Computed values

formula & space group & case & theory & remark & result \\
\hline
W2Se3Te & P-6m2 & - & GW (G0W0@HSE06) & - & calculated band gap E$_g$ 1.21 eV \\
NbP2 & C2/m & - & SG4 & - & cell volume per atom 15.5 A^3/atom \\
cubic Nb-Pt compound NbPt$_3$ & Pm$\bar{3}$m & (001)-plane biaxial strain: -0.5% & r²SCAN & without LO-TO splitting & highest phonon wavenumber at q = 0 (without LO–TO splitting) 167 1/cm \\
hexagonal Rh-Zn-Ga-Sn compound Rh$_6$ZnGaSn$_4$ & P6/mmm & - & HSE06 & - & cell volume per atom 18.6 A^3/atom \\
hexagonal hafnium niobium nitride (Hf$_3$NbN$_4$) & P$\bar{6}$m2 & - & r2SCAN+SOC & - & electronic density of states near the Fermi level (within about 0.2 eV) 0.343 states/eV per atom \\
tetragonal barium oxide (Ba$_2$O) & P4/nmm & - & PBEsol & - & cell volume per atom 39.4 A^3/atom \\
tetragonal strontium silver lead sulfide (SrAg$_2$PbS$_4$) & I$\bar{4}$2m & under uniaxial strain of +1.5% in the [100] direction & HISS & doubtful: the cells may differ in a second way, such as a distortion that only some of them made, so their differences needn't come from the stated change & electronic density of states near the Fermi level (within about 0.2 eV) 0.463 states/eV per atom; ΔE vs. the undeformed cell 4.237 meV atom⁻¹; uniaxial stress (+ tensile, − compressive) 0.969 GPa \\
tetragonal copper silver chloride (Cu$_3$AgCl$_4$) & I$\bar{4}$2m & (001)-plane biaxial strain: +1.6% & HSEsol & - & lowest zone-center optical phonon frequency (negative if imaginary) 33.99 1/cm \\
Ga5PBi2Sb2 & R3m & - & r²SCAN & - & cell volume per atom 28.3 A^3/atom \\
Ruddlesden-Popper Ba2SnO4 & I4/mmm & +0.5% uniaxial strain along [001] & rigid-ion Morse (force field) & - & ΔE vs. the undeformed cell 0.203 meV atom⁻¹; uniaxial stress (+ tensile, − compressive) 0.779 GPa \\
KRbSe & F-43m & - & BEEF-vdW & - & Voigt–Reuss–Hill shear modulus 6.99 GPa; modulus of elasticity (Hill average) 18.02 GPa; c$_{11}$ 25.78 GPa; c$_{12}$ 8.37 GPa; c$_{44}$ 6.04 GPa \\
monoclinic Cd$_2$Zn$_2$S$_3$Se & Pm & cell parameters taken from Mg$_2$Zn$_2$S$_3$Se & HISS+SOC & - & calculated band gap E$_g$ 3.00 eV \\
TlAsF6 & R-3 & - & QSGW & - & calculated lowest direct bandgap 9.776 eV \\
trigonal In$_3$Ga$_3$S$_3$TeSe$_2$ & P31m & - & PBEsol+D3(BJ) & doubtful: the gap is so narrow that the bands may be inverted & hole conductivity effective mass (directional harmonic mean) 0.188 m_e \\
HgZn3S4 & Cm & at 0.5 GPa & Stillinger-Weber (force field) & - & lowest zone-center optical phonon frequency (negative if imaginary) 69.43 1/cm \\
tetragonal Ba-Mg-Al-Sn compound BaMgAlSn$_2$ & I$\bar{4}$m2 & [001], [100] shear strain component = +2.25% & r²SCAN & without LO-TO splitting & highest phonon wavenumber at q = 0 (without LO–TO splitting) 245 1/cm \\
orthorhombic magnesium zinc cadmium sulfide (Mg$_2$ZnCd$_2$S$_5$) & Imm2 & - & r²SCAN & - & electron effective mass 0.23 m_e \\
SrPt4O8 & R-3m & - & rMS-RPBEl & - & electronic density of states near the Fermi level (within about 0.4 eV) 0.665 states/eV per atom \\
PtCu & P4/mmm & - & PBEsol & - & basal-plane resistivity due to electron-phonon scattering at 300 K 6.753 uOhm cm; phonon-limited resistivity along the c axis at 300 K 6.798 uOhm cm; λ 0.276; electron mean free path at 300 K 13.36 nm \\
cubic lead iron tungsten oxide (Pb$_2$FeWO$_6$) & Fm$\bar{3}$m & - & r²SCAN & - & cell volume per atom 12.7 A^3/atom \\
rutile ruthenium oxide & - & under uniaxial strain of +1.5% in the [100] direction & CHGNet 0.3.0 (machine-learned potential) & - & ΔE vs. the undeformed cell 0.233 meV atom⁻¹; uniaxial stress (+ tensile, − compressive) 0.591 GPa \\
monoclinic Li$_3$SbSe$_3$S & Cm & - & HSE06 & without LO-TO splitting & highest phonon wavenumber at q = 0 (without LO–TO splitting) 370 1/cm \\
orthorhombic Hf$_3$GeO$_8$ & Pmmm & - & r²SCAN & - & calculated band gap E$_g$ 2.23 eV \\
tetragonal K$_2$SeCl$_4$ & I4/mmm & - & PBEsol & doubtful & hole conductivity effective mass (directional harmonic mean) 5.091 m_e \\